Calculated properties

| compound | symmetry | system | theory | strain energy Es [meV atom⁻¹] | direction-averaged in-plane stress σip (positive for tension) [GPa] |
|---|---|---|---|---|---|
| CaZrGeO5 | C2/c | under biaxial strain of +0.8% in the (001) plane | r2SCAN+SOC | 1.106 | 1.635 |